Computed values

| compound | space group | system | functional | remark | result |
|---|---|---|---|---|---|
| V_O in amorphous In-Ga-Zn-O (In:Ga:Zn = 3:1:2 at. ratio) | - | 168-atom model no. 1, EF = E_CBM, chemical potential from ½O₂ | HSE | a learned potential made the glass; not checked against measurements; corrected for the glass's own relaxation | minimum formation energy among the sites for charge +2 1.12 eV |
| hydroxylated α-Al₂O₃(0001) surface with 15.3 bridging OH groups per nm² | - | ordered monolayer of the silanetriol C8H20O3Si (O-H* + R-Si(OH)3 → O-Si(OH)2R* + H2O, R = octyl), packing density 3.41 molecules/nm², 2 per supercell | rev-vdW-DF2 | the silanes aren't cross-linked | N_gauche in the tails 0 per cell; mean number of adsorbate–substrate bonds 1 per molecule; mean bond length between adsorbate Si and surface O 1.67 Å |
| two-atom system of uncharged Y and Rh in free space | - | lowest state found, E(AB) − E(A) − E(B) | scalar-relativistic Hartree-Fock | not checked against measurements | interaction energy ΔE_int at 0.7 Å 867.0 eV; interaction energy ΔE_int at 0.8 Å 524.4 eV; interaction energy ΔE_int at 0.9 Å 312.7 eV; interaction energy ΔE_int at 1 Å 187.5 eV; interaction energy ΔE_int at 1.1 Å 113.9 eV; interaction energy ΔE_int at 1.2 Å 69.54 eV |
| aqueous cleavage of the Si-Si bond of Si(OSiH3)3-SiH3 (a cluster model of silicon under its native oxide) by F⁻ | - | 3 extra explicit H2O, [etchant] = 1 M, associative pathway | r²SCAN-D4/SMD//B3LYP-D4 | this method missed its lab check; the change with temperature is unreliable | per-bond log10 TST rate (rate in s⁻¹) for 1 M etchant at T = 80 °C 1.5 |
| intermetallic TiAl₃ | I4/mmm, No. 139 | Ir_Al, lowest-energy inequivalent site | optB86b-vdW on r²SCAN geometries | not checked against measurements | heat of solution of iridium (references: bulk Ir and bulk Al) -0.35 eV |
| (100)-oriented Ge substrate (2×1, every dimer atom bonded to one H) relative to an amorphous Al₂O₃ substrate (7.2 OH/nm²) | - | initial uptake of SiH2Cl2 with no inhibitor, precursor pressure of 10 Pa | transition-state theory on ωB97M-V//r²SCAN+rVV10 (no better than guessing on published processes) | r2SCAN+rVV10 missed its lab check on sticking probabilities; first steps on ideal surfaces, not a film's selectivity; one patch of a glass that a learned potential made; the limits are for a further step that takes 1 s or no time; the slab has a lower form; this approach missed its lab check on selectivity; uptake on Al2O3 may be too high | lower bound for the base-10 logarithm of the ratio of uptake rates on H-passivated Ge versus Al₂O₃ at 400 °C -15.4; lower bound for the base-10 logarithm of the ratio of uptake rates on H-passivated Ge versus Al₂O₃ at 500 °C -13.7; lower bound for the base-10 logarithm of the ratio of uptake rates on H-passivated Ge versus Al₂O₃ at 600 °C -12.3; upper bound on log10 of the ratio of the uptake rate on H-terminated Ge to that on Al₂O₃ at 400 °C -12.7; upper bound on log10 of the ratio of the uptake rate on H-terminated Ge to that on Al₂O₃ at 500 °C -11.4; upper bound on log10 of the ratio of the uptake rate on H-terminated Ge to that on Al₂O₃ at 600 °C -10.3 |
| Ag | Fm3̄m, No. 225 | O–vacancy complex | r²SCAN+rVV10 on rescaled r²SCAN geometries | not checked against measurements | log₁₀(N_vac/N_host) for a trapped O fraction of 0.5 at T = 100 °C -8.4; log₁₀(N_vac/N_host) for a trapped O fraction of 0.5 at T = 400 °C -5.2; log₁₀(N_vac/N_host) for a trapped O fraction of 0.5 at T = 800 °C -3.8 |
| Pca2₁ ZrO₂ with 6.25% La on cation sites, compensated by vacancies on 1.56% of O sites | - | (001) film, biaxial strain ε = +3%, one quasi-random cation arrangement in a Zr₃₀La₂O₆₃ cell | r²SCAN+rVV10 | - | mean Born dynamical charge of La 4.27 e; mean Born dynamical charge of Zr 5.35 e; mean Born dynamical charge of O -2.68 e |
| H_ad on the (110) face of Mo | - | H at its most stable site, 1.8 atoms/nm² | rev-vdW-DF2 | - | H height above the topmost atoms of the clean surface 1.12 Å; closest hydrogen–molybdenum contact distance 1.94 Å; H Bader charge -0.45 e |
| amorphous Ga₂O₃ | - | O atom (bonded to 2 Ga at 1.76 to 1.80 Å), quenched, defect-free, sample ID 3 | r²SCAN | such values missed their lab check; a learned potential made the glass | ¹⁷O NMR quadrupolar coupling parameter C_Q -5.66 MHz; asymmetry parameter η of the electric field gradient tensor 0.63 |
| a free-standing (011) film of 8 cation layers cut from polar orthorhombic (Pca21) HfO2 | - | polar axis c, with 3 × (O replaced by 2 F) on each face per 37 Å² cell | r²SCAN+rVV10 | not checked against measurements; includes the effect of the field from its faces' net charge | half the slab's total excess 2D stress along the 5.22 Å lattice vector (tensile positive) -1.58 N/m; excess stress per surface transverse to the 5.22 Å cell edge (positive values tensile) -1.97 N/m; absolute in-plane excess shear stress per surface parallel to the 5.22 Å cell edge 0.93 N/m |
| Σ21 (111) twist grain boundary in fluorite CoSi2 | - | - | r²SCAN | not checked against measurements; may include another fault beside the boundary; a lower structure may exist | work of separation into two free surfaces 2.30 J m⁻² |